Calculated properties

formula	system	functional	Ni 3d AO contribution to the excess-electron MO (optimized anion) [%]	N 2p AO contribution to the excess-electron MO (optimized anion) [%]	r.m.s. radius of the attached electron's orbital in the geometry-optimised anion [Å]
gaseous Ni(Me-amd)2	name: bis(N,N'-dimethylacetamidinato)nickel	ωB97M-V//ωB97X-D3(BJ)	87	9	1.2